DFT results

[DFT-PBEsol] Ag substitution for W at the (112)[1-10] symmetric tilt GB in C11b-type WSi₂, one solute per 0.82 nm² of boundary area (remark: not checked against measurements): solute segregation energy to the energetically preferred site from a substitutional site in bulk WSi₂ (negative if bound) = -0.87 eV
[RPBE] substitutional Ru on an Si site at the coincidence interface between tetragonal WSi₂(110) and Si-terminated cubic 3C-SiC(111), solute coverage 1 atom per 0.71 nm², 4:9 coincidence cell, 0.2° rotation, SiC strained -1.7% and -2.5% (remark: not checked against measurements; an idealized interface, with no sites tried inside the SiC): solute segregation energy to the energetically preferred site from a substitutional site in bulk WSi₂ (negative if bound) = -2.77 eV